## CoSi$_{4}$ (P3$_{1}$21, trigonal), neutral missing Si atom (site 2 of 3), 30-atom cell
r²SCAN results
remark: doubtful: the average over energy may be far from the value at the Fermi level itself, and can even change the other way
density of states N(E) averaged over approximately E$_{F}$ ± 0.4 eV: 0.240 states/eV per atom

## Mo$_{3}$Nb$_{2}$Ti (P4/mmm, tetragonal)
PBEsol results
density of states N(E) averaged over approximately E$_{F}$ ± 0.2 eV: 1.058 states/eV per atom
VRH shear modulus G: 51.71 GPa
Young's modulus (Voigt–Reuss–Hill average): 143.6 GPa
elastic stiffness constant C$_{11}$: 332.9 GPa
elastic stiffness constant C$_{12}$: 154.9 GPa
elastic stiffness constant C$_{13}$: 156.0 GPa

## Al$_{4}$GaP$_{4}$Sb (Cm, monoclinic), neutral missing P atom (site 2 of 4), 30-atom cell
r²SCAN results
theoretical gap between the highest occupied and lowest unoccupied levels: 0.000 eV

## RuPtNi2Al2 (P4mm)
PBEsol results
lowest zone-centre optic mode frequency (negative when imaginary): 108.8 cm⁻¹

## Al$_{3}$MgBa$_{2}$Ge$_{4}$ (P-4m2, tetragonal), neutral missing Ge atom (site 2 of 3), 30-atom cell
LDA results
density of states N(E) averaged over approximately E$_{F}$ ± 0.4 eV: 0.297 states/eV per atom

## CoNiCu (P4/nmm), (100) surface, 4.9 Å film
HSE06 results
density of states N(E) averaged over approximately E$_{F}$ ± 0.2 eV: 0.313 states/eV per atom
spin polarization around the Fermi energy: -16.71 %
highest spin magnetic moment among all atomic sites: 2.149 μ_B

## CaNbB4, (11-20) film, about 8 Å thick, with Sr for the outermost Ca
optB88-vdW results
work function Φ: 3.23 eV

## Al$_{3}$Ga$_{3}$Sb$_{2}$PAs$_{3}$(010) (Cm, monoclinic), 12.3 Å film
PET-OMat-S (machine-learned potential) results
specific surface energy: 0.53 J m⁻²

## Ru$_{3}$ZrC (Pm-3m, cubic), Y replacing Zr, 1 in 8
PET-OMat-S (machine-learned potential) results
substitution energy E$_{sub}$: 0.28 eV

## Ga6S6TeSe2 (C2/m)
HSE06+D3(BJ) results
remark: doubtful: it includes the strain energy of another functional's geometry
E$_{mix}$ (ref. Ga$_{2}$S$_{2}$Te and Ga$_{2}$S$_{2}$Se, both R-3m): 14.10 meV atom⁻¹

## MnTe2 (P-3m1)
MS-B86bl results
density of states N(E) averaged over approximately E$_{F}$ ± 0.4 eV: 0.385 states/eV per atom
spin polarization around the Fermi energy: 61.37 %
highest spin magnetic moment among all atomic sites: 3.547 μ_B
measured: MnTe2 (cubic, Pa-3): ordered moment = 5 μB (for Mn, 4.2 K)

## NiRh$_{5}$(110) (P4/mmm, tetragonal), 7.5 Å film
BEEF-vdW results
work function Φ: 5.28 eV